- Zr3Ti3Ir2 (space group R32): r2SCAN (remark: doubtful: the cell and its end members may not have kept one structure) mixing energy relative to Ti₃Ir and Zr₃Ir in the Pm3̄n structure 36.31 meV atom⁻¹
- orthorhombic ZrTi₂Ir (space group #40): HSE06 (remark: doubtful: it includes the strain energy of another functional's geometry) mixing energy relative to Ti₃Ir and Zr₃Ir in the Pm3̄n structure 51.98 meV atom⁻¹